Within r²SCAN, MnScN2 (C2/m) (remark: elastically unstable) is found to have an elastic tensor component C46 of -207 GPa.
Within r²SCAN, CaNi3B2 (P6/mmm) is found to have a modulus of the nickel nuclear quadrupole coupling e²Qq/h of 5.58 MHz, a Ni NQR frequency ν_NQR (highest line) of 2.79 MHz, a zz component of the B electric-field-gradient tensor in its principal axis system of -0.50 ×10²¹ V/m², a η of the EFG at B of 0.00, a modulus of the boron nuclear quadrupole coupling e²Qq/h of 0.491 MHz and a B NQR frequency ν_NQR (highest line) of 0.246 MHz.
Within r²SCAN, Ba3Ca2Au4Zn2 (P-3m1) is found to have a 400–700 nm absorption cross section per volume of a sphere in water in the small-particle limit of 45 μm²/μm³ and a 700–1350 nm absorption cross section per volume of a sphere in water in the small-particle limit of 5.1 μm²/μm³.
CsRb2HfBr8 (P2/m) was studied in r2SCAN+rVV10, where its partial DOS of Hf 5d states at EF per eV and Hf atom equals 0.00 and its partial DOS of Br 4p states at EF per eV and Br atom equals 0.069.
La2PdGe2 (C2/m) was studied in r²SCAN, where its ε2^inter(3 eV) equals 11 and its ε2^inter(5 eV) equals 8.9.
Within r²SCAN, Sr2Ni3ZnAs4 (P-4m2) is found to have a mean interband ε″ (800–2500 nm) of 28.
Within r²SCAN, La2ScIr4Si3 (P-4m2) is found to have an ε2^inter(3 eV) of 15 and an ε2^inter(5 eV) of 11.
Na2BaCeCl8 (P2/m) was studied in r2SCAN+rVV10 shifted to the HSE06 gap, where its long-wavelength refractive index equals 1.92, its ε∞ equals 3.68, its real part of the complex refractive index at 589 nm equals 2.26, its birefringence Δn at long wavelengths equals 0.054, its birefringence Δn at 589 nm equals 0.184 and its direct absorption onset at α = 1 μm⁻¹ equals 1.99 eV.
Within r²SCAN, Cu5Ga3 (Cmcm) is found to have a partial DOS of Cu 3d states at EF per eV and Cu atom of 0.064, a partial DOS of Ga 4s states at EF per eV and Ga atom of 0.073 and a partial DOS of Ga 4p states at EF per eV and Ga atom of 0.24.
Gd3AcV4O16 (C222) was studied in r²SCAN, where its average electron effective mass equals 1.30 m0.
ScZrAg (Cmcm) was studied in r²SCAN, where its elastic tensor component C44 equals 15.5 GPa, its elastic tensor component C55 equals 31.6 GPa and its elastic tensor component C66 equals 43.5 GPa.
Within HSE, Gd3ONSe2 (C2/m) is found to have a calculated electronic band gap of 2.77 eV.
Pb10O4(BO3)3I3 (Cc) was studied in r²SCAN, where its mean Pb Bader volume equals 25.5 Å^3, its mean B Bader volume equals 1.7 Å^3, its mean O Bader volume equals 15.0 Å^3 and its mean I Bader volume equals 47.3 Å^3.
RbK3O2 (P-4m2) was studied in HSE, where its calculated min. direct gap equals 3.00 eV and its calculated band gap with SOC equals 2.92 eV.
Ba3La7Cr7Ti3O30 (P1) was studied in r2SCAN+U, where its E_form equals -3.25 eV atom⁻¹.
Within r2SCAN + SOC, K2MgThTe4 (P2/m) is found to have a valence-band spin-splitting energy of 0.00 meV, a spin-splitting coefficient αVB of 0.00 eV Å, a spin-orbit-induced spin splitting in the conduction band of 0.00 meV and a conduction-band spin-splitting coefficient α of 0.00 eV Å.
Within r2SCAN+rVV10, Rb2SrCaCl6 (P21/c) is found to have a distance to the convex hull of 19 meV/atom, a cohesive energy of 4.02 eV atom⁻¹ and a density of 2.74 g/cm³.
FeAs2O6 (C2/m) was studied in r2SCAN+U, where its shear modulus μ equals 75.6 GPa, its Young's modulus of elasticity equals 196 GPa, its Poisson ratio equals 0.30, its density equals 5.47 g/cm³, its incompressibility K equals 150 GPa and its universal elastic anisotropy index equals 1.1.
Within r²SCAN, RuGe (Pm-3m) (remark: metallic, and in good metals electrons carry most of the heat) is found to have a Pugh's ductility index (B/G) of 2.92, a longitudinal elastic wave velocity (vl) of 5.68 km s⁻¹, a transverse acoustic velocity of 2.75 km s⁻¹, a mean sound velocity vm of 3.09 km s⁻¹, a Debye temperature of 385 K and a κ_min of 1.1 W m-1 K-1.
Within r²SCAN, La2PuS5 (Pnma) is found to have a Pu-site μ_spin magnitude (incl. SOC) of 3.81 Bohr magnetons and a total spin moment (SOC included) of 3.86 μB per formula unit.
Within r2SCAN+rVV10, Sr2GeAs2 (P21/c) is found to have an elastic tensor component C11 of 87.4 GPa, an elastic tensor component C12 of 25.9 GPa, an elastic tensor component C13 of 15.9 GPa, an elastic tensor component C22 of 76.6 GPa, an elastic tensor component C23 of 22.7 GPa and an elastic tensor component C33 of 101 GPa.
Ag3ZnIn8 (Pm-3m) was studied in r²SCAN, where its volume equals 23.9 Å³/atom.
Within r²SCAN, ZrTi4Fe5 (P4/mmm) is found to have an occupation n_4d per Zr atom of 3.3, a band center ε_4d − EF of occupied Zr states of -2.20 eV, an occupation n_3d per Ti atom of 2.9, a band center ε_3d − EF of occupied Ti states of -1.85 eV, an occupation n_3d per Fe atom of 6.9 and a band center ε_3d − EF of occupied Fe states of -2.04 eV.
Within r²SCAN, Li2SrSbH (Cmcm) is found to have a ΔE(VB1–VB2) of 0.15 eV.
CePdIn (P-62m) was studied in r²SCAN, where its E_form equals -0.83 eV atom⁻¹.
C8H12N2O6 (P21/c) was studied in r2SCAN+rVV10 shifted to the HSE06 gap, where its refractive index n at 17° from [100] (λ = 589 nm) equals 1.61, its index of refraction along b at a wavelength of 589 nm equals 1.79 and its RI at 589 nm (25° from the c axis) equals 1.86.
Cu2TiTe3 (C2/m) was studied in r²SCAN, where its mean Cu Bader volume equals 14.9 Å^3, its mean Ti Bader volume equals 11.2 Å^3 and its mean Te Bader volume equals 33.8 Å^3.
Within r²SCAN, Lu2GeO5 (C2/c) is found to have a minimum germanium–oxygen bond distance d_min of 1.73 Å and a minimum lutetium–oxygen bond distance d_min of 2.14 Å.
Within r2SCAN+rVV10 shifted to the HSE06 gap, C2H8AsNO3 (P21) is found to have a direct absorption onset at α = 1 μm⁻¹ of 5.35 eV, a calculated offset of the absorption onset above the band gap of 0.02 eV, a direct absorption onset at α = 10 μm⁻¹ of 5.99 eV, a direct absorption coefficient at 589 nm of 0.00 per μm and an ideal solar cell efficiency η (thickness L = 0.5 μm, direct absorption) of 0.0 %.
Within r²SCAN, U4RuPt (P1) is found to have a bulk resistivity times mean free path along the axis where the product is largest of 33.8 ×10⁻¹⁶ Ω m².
C15H8Cl4N2O (P-1) was studied in r2SCAN+rVV10, where its distance to the convex hull equals 260 meV/atom, its cohesive energy equals 5.19 eV atom⁻¹ and its density equals 1.79 g/cm³.
Within r²SCAN, RbGaCr2O8 (C2/m) is found to have a band gap pressure coefficient of 11.5 meV/GPa, a calculated hydrostatic deformation potential of the gap (dE_g/dlnV) of -0.28 eV, a calculated direct band gap deformation potential ∂Eg,dir/∂ln V of -0.04 eV and an incompressibility K of 24.1 GPa.